DFT results

Within PBE, NaCrO2 in C2/m is found to have a largest spin moment on one atom of 2.988 μB.